otherwise H-terminated Si(001)-(2×1), reaction GeCl3* + H* → GeCl2* + HCl(g) (elimination from an adsorbed fragment; the group's Cl leaves with the other site's H) at neighbouring atoms of two dimers in one row (Ge-GeCl3 and Ge-H), 2.36 nm² supercell | HSE06-D3(BJ)//r2SCAN+rVV10 (remark: its k-points omit Γ, so the gap may be too wide) | calculated E_LUMO − E_HOMO of the thin slab before the step (surface states counted): 2.42 eV | E_HOMO − E_vac of the slab before the reaction step: -5.95 eV | vacuum-aligned lowest empty level of the slab before the surface reaction: -3.53 eV | calculated electronic gap of the thin slab model with its surface states in the TS structure: 1.02 eV
amorphous In-Ga-Zn-O (In:Ga:Zn = 3:2:1), O atom (of a hydroxyl; neighbours Zn at 1.93 Å (which has 4 O), Zn at 1.94 Å (4 O); H at 0.983 Å; 0.98 Å from the defect) at interstitial H (charge +1; as a hydroxyl; nearest metals Zn at 2.4 Å, Ga at 2.5 Å, Zn at 2.5 Å, In at 2.9 Å and In at 3.1 Å) | LAK ΔSCF on r2SCAN geometries (remark: a learned potential made the glass; without the cell's charged background, about 0.2 eV higher per unit of positive charge) | oxygen 1s core-level binding energy minus its mean value in the film without defects: 0.88 eV
alpha-alumina, Si(Al)–Ca(Al), charge 0, atom: O with 1 Si at 1.83 Å, 2 Al at 1.84 to 1.90 Å and 1 Ca at 2.33 Å, 1.8 Å from the defect | PBEsol ΔSCF on r2SCAN geometries (remark: such values missed their lab check) | change in oxygen 1s binding energy from its perfect-crystal value: -0.05 eV
RhO(MeCp) adsorbed on Rh(100) | RPBE//rev-vdW-DF2 (remark: the same calculation in rev-vdW-DF2 missed its lab check; a bond is so stretched that an adsorbate may be little more than its pieces) | E_f (vs. Rh(s), CH4(g), H2O(g), H2(g)): 7.63 eV
bilayer of GaSe-type Ga2SeTe (Se-Ga-Ga-Te from the bottom) on ZrSe2 in AbC CaaC stacking, anion positions in capital letters, lowest plane first, strained to remove the lattice mismatch | optB86b-vdW (remark: not checked against measurements; rough, as the gap is nearly or fully closed) | electrostatic potential offset between vacuum plateaus (top minus bottom): 488.9 mV
[Cr(C5H7O2)(OH)(H2O)3]⁺ cation in water, octahedral, quartet, ligand bound by 2 carbonyl O; ligand, in any protonation state: acetylacetonate | B3LYP-D4/C-PCM with no outer waters | length of the O–H bond to the most positive H atom: 0.972 Å | zero-point vibrational energy: 526.2 kJ mol⁻¹ | coordination number of the Cr center: 6
gas-phase ligand exchange Cu(P(CH3)3)Cp + AlH3 → CuH(P(CH3)3) + AlH2Cp | ωB97M-V//ωB97X-D3(BJ) (remark: not checked against measurements) | reaction free energy ΔG at 200 °C and 1 bar: 22.0 kJ mol⁻¹ | reaction free energy ΔG at 300 °C and 1 bar: 19.3 kJ mol⁻¹ | reaction free energy ΔG at 400 °C and 1 bar: 16.4 kJ mol⁻¹
IGZO (InGaZnO4) [P2/m], Vac(Ga)–Al(Zn), ordered cation arrangement, net magnetization 1 μB (q = -1), 0 μB (q = -2) | HISS (remark: one charge is never the lowest (negative U); the same atoms are lower as another defect; such values missed their lab check) | emission FWHM at 0 K for hole capture in charge state -2: 0.49 eV
perovskite-phase SrHfO3 with 1 magnesium and 1 tungsten co-substituted for hafnium in every 8 formula units, lowest-energy configuration found, zero stress, SG P-1, pseudocubic a ≤ b ≤ c, single-domain, 0 K, strain held fixed | DFT (PBEsol) (remark: the same calculation in r2SCAN+rVV10 missed its lab check) | lowest principal static dielectric constant: 29.8 | median eigenvalue of the static permittivity tensor εs: 37.7 | ε_static (largest eigenvalue): 46.6
HfO2/SiO2/Si(001), Si atom (bonded to 2 O at 1.59 to 1.60 Å, 1 H at 1.65 Å and 1 Si at 2.30 Å; bonded to the added H; 0.2 Å into the Si from the Si/SiO2 interface at the channel's upper face) at interstitial H (charge +1; 0.9 Å into the Si from the Si/SiO2 interface at the channel's upper face) in a stack | HSE06 ΔSCF (remark: atoms' shifts narrowly missed their lab check; one small model of the interface; the frozen core made Si's shifts 12% too large in test molecules) | Si 2p core-level shift (CLS) referenced to the same atom in the defect-free cell: 1.12 eV
amorphous In-Zn-O with In:Zn = 1:5, Zn atom (bonded to 4 O at 1.98 to 2.02 Å) (the higher in coupling of 2 such), undefected host, quenched structure no. 5 | DFT (r2SCAN) (remark: such values missed their lab check; a learned potential made the glass) | ⁶⁷Zn NQCC (C_Q): 18.3 MHz | η (EFG): 0.80
As2Se3 with an amorphous structure, reaction As-As + HF → As-F + H-As of one molecule with one As-As bond, reacting bond 2.57 Å long, chosen for a low transition-state energy, attacked atom As bonded to 2 Se and 1 As, leaving atom As bonded to 2 Se and 1 As, angles 93° and 104° to the bond | r2SCAN+rVV10 (remark: this method missed its lab check on reaction energies; a learned potential made the glass) | ΔrE relative to the infinitely separated molecule and glass, negative if exoergic: 0.19 eV